DFT results

According to r2SCAN, an arsenic substitutional on phosphorus (As(P)) in CoPO4 (Pnma) (12.5% As) (remark: not the ground state) has a total spin moment per cell of 32 μ_B and a maximum atom-resolved spin moment of 3.032 μ_B.
According to r2SCAN, a neutral Hf-on-Ru antisite in HfCrRuAl (F-43m) (32-atom cell) (remark: doubtful: the moment doesn't fit the electron count, so bands are partly filled on this k-mesh) has a total spin moment per cell of 20.67 μ_B and a maximum atom-resolved spin moment of 3.154 μ_B.
According to r2SCAN+rVV10, Fe substituting for Sn (site 1 of 2) in SnS2 (R-3m) (1 in 12) has a total spin moment per cell of 2 μ_B and a maximum atom-resolved spin moment of 2.284 μ_B.
At the PBEsol+SOC level, a cobalt substitutional on germanium (Co(Ge)) in chalcopyrite-type ZnGeP2 (1 in 8) shows a total spin moment per cell of 0.997 μ_B, a maximum atom-resolved spin moment of 0.657 μ_B and a maximum magnitude of the site-projected orbital moment of 0.022 μ_B.
According to PBEsol, a neutral zinc monovacancy (V(Zn)) (site 6 of 7) in MgZn7S7Te (P1) (32-atom cell) (remark: doubtful: the moment doesn't fit the electron count, so bands are partly filled on this k-mesh) has a total spin moment per cell of 0.799 μ_B and a maximum atom-resolved spin moment of 0.183 μ_B.
According to HSE06, a neutral zinc monovacancy (V(Zn)) (site 2 of 2) in magnesium zinc oxide Mg3Zn4O7 (C2/m) (28-atom cell) has a total spin moment per cell of 2 μ_B.
According to PBEsol, an iodine substitutional on selenium (I(Se)) in KAcSeTe (R3m) (1 in 7) (remark: doubtful) has a total spin moment per cell of 0.163 μ_B and a maximum atom-resolved spin moment of 0.008 μ_B.
According to PBEsol, Re substituting for Ga in α-Ga2O3 (R-3c) (1 in 16) (remark: doubtful: the moment doesn't fit the electron count, so bands are partly filled on this k-mesh) has a total spin moment per cell of 2.518 μ_B and a maximum atom-resolved spin moment of 1.375 μ_B.